DD-RSH-CAM gives Pd on Si's site in β-Si3N4 (P63/m) a shortest Pd–N separation, defect charge -1 of 1.95 Å, a Pd displacement from the ideal lattice site, charge state -1 of 0.13 Å, a shortest Pd–N separation, defect charge -2 of 2.03 Å, a Pd displacement from the ideal lattice site, charge state -2 of 0.20 Å, a shortest Pd–N separation, defect charge -3 of 2.02 Å and a Pd displacement from the ideal lattice site, charge state -3 of 0.40 Å.
ωB97M(2)//PBE0-D3(BJ) predicts that the gas-phase reaction GeCl3(OiPr) → GeCl3(OH) + propene (remark: not checked against measurements) has a H_TS − H_reactants at 298 K, single step of 225.2 kJ mol⁻¹.
DFT (PBEsol) predicts that F at the Σ9 (221)[1-10] symmetric tilt grain boundary in fcc Rh (1.15 solute atoms per nm²) (remark: the same calculation in r2SCAN missed its lab check) has a segregation energy at the most stable site, relative to the most stable site in bulk Rh (negative = bound) of -1.27 eV.
RPBE//r2SCAN+rVV10 gives the reaction O-Hf(OMe)3* + H → O-Hf(OMe)2* + MeOH (ligand's removal by a hydrogen atom; following O-H* + Hf(OMe)4 → O-Hf(OMe)3* + MeOH; the grafted Hf is bonded to one O and one OH of the surface) on silanol-terminated SiO2(101) in the α-cristobalite structure, α_OH = 4.9 OH/nm² (single silanols only) (1.63 nm² supercell) (remark: not checked against measurements) a transition-state energy relative to the adsorbed state of 0.44 eV, an E_TS relative to separated reactants of 0.44 eV, a reverse activation barrier measured from the adsorbed final state of 0.15 eV and an E_a,overall incl. desorption (largest energy increase from any state to a later one) of 0.44 eV.